DFT results

* Ca5GaGe2 (I4/mcm), In substituting for Ga, 1 in 4: HSE (remark: doubtful: the average over energy may be far from the value at the Fermi level itself, and can even change the other way) density of states within about 0.4 eV of the Fermi energy 0.487 states/eV per atom
* Ag2Cu2TeO6 (C2/m, #12), (010) slab, 13.2 Å thick: r²SCAN (remark: not the ground state) surface energy per unit area 1.0 J m-2
* Sr2MnPt7P3 (F222, #22), S replacing P (4-fold site), 1 out of 6: r²SCAN density of states within about 0.4 eV of the Fermi energy 0.304 states/eV per atom, spin polarization near the Fermi level 11.82 %, net spin magnetization integrated over the cell 9.812 μ_B, largest on-site spin moment 4.378 μ_B
* ordered YP0.8Sb0.2 (R-3m, #166), (11-20) slab, 8.0 Å thick: PET-OMat-S (machine-learned potential) surface energy per unit area 1.3 J m-2
* Cr3Sn (Pm-3n, #223): HSE atomic volume 13 Å^3/atom
* TaAu5 (C2/m, #12), (100) slab, 17.9 Å thick: vdW-DF3-opt1 (remark: doubtful: it includes the strain energy of another functional's geometry) surface energy per unit area 1.2 J m-2
* ordered ZnS0.2Se0.6Te0.2 (Cm, #8), neutral Te-on-Se antisite (site 2 of 3), 30-atom host supercell: r²SCAN calculated max. energy gap near E_F 0.956 eV, calculated energy gap between occupied and unoccupied states 0.956 eV
* Ca2MgCu3Sn4 (C222, #21), Hf replacing Ca, 1 out of 6: PET-OMAD-S (machine-learned potential) substitution energy 1.8 eV